Computed values

At the HSE06 level, a vacancy of Si next to interstitial H in α-quartz SiO2 (P3221) (charge 0, spin 1/2, about C1 symmetry, nucleus: O with 2 Si at 1.69 to 1.70 Å, part of the defect, 2.9 Å from the atom with the most spin) shows an isotropic ¹⁷O hyperfine coupling a of 0.64 MHz, an axial ¹⁷O hyperfine coupling b (A∥ = a + 2b) of -0.34 MHz, a quadrupole coupling eQVzz/h of ¹⁷O of -7.84 MHz, a field-gradient asymmetry η of 0.13 and a net spin on the atom (in its Voronoi cell) of 0.000 electrons. According to HSE06, N on O's site in InGaZnO4 (P2/m) (Ga and Zn ordered in rows, charge +1, spin 1, on the O site with 2 Ga and 2 Zn at a mean 1.99 Å, about Cs symmetry, nucleus: O with 1 Zn at 1.97 Å and 3 In at 2.17 to 2.18 Å, 2.84 Å from the atom with the most spin, mean of 2 alike) (remark: this charge is never the stable one) has an isotropic ¹⁷O hyperfine coupling a of -9.38 MHz, an axial ¹⁷O hyperfine coupling b (A∥ = a + 2b) of -6.66 MHz, a quadrupole coupling eQVzz/h of ¹⁷O of -1.19 MHz, a field-gradient asymmetry η of 0.31, a net spin on the atom (in its Voronoi cell) of 0.077 electrons and a net s spin on the atom (in its PAW sphere) of 0.003 electrons. At the HSE06 level, Si_Hf in hafnium oxide (Pca2_1, no. 29) (charge -1, spin 1/2, about C1 symmetry, nucleus: O with 3 Hf at 2.08 to 2.14 Å, 2.6 Å from the atom with the most spin) (remark: the electron may be partly the host's own) shows an isotropic ¹⁷O hyperfine coupling a of -49.4 MHz, an axial ¹⁷O hyperfine coupling b (A∥ = a + 2b) of -5.08 MHz, a quadrupole coupling eQVzz/h of ¹⁷O of -1.25 MHz, a field-gradient asymmetry η of 0.54, a net spin on the atom (in its Voronoi cell) of 0.051 electrons and a net s spin on the atom (in its PAW sphere) of 0.005 electrons. According to PBEsol on HSE06 geometries, a vacancy of Mg in MgO (Fm-3m) (charge +1, spin 3/2, about C2v symmetry, nucleus: O with 6 Mg at 2.07 to 2.14 Å, 2.94 Å from the atom with the most spin, mean of 8 alike) (remark: HSE06, which gave the structure, may spread the hole too far) has an isotropic ¹⁷O hyperfine coupling a of -0.36 MHz, an axial ¹⁷O hyperfine coupling b (A∥ = a + 2b) of -1.87 MHz, a quadrupole coupling eQVzz/h of ¹⁷O of -0.59 MHz and a net spin on the atom (in its Voronoi cell) of 0.040 electrons.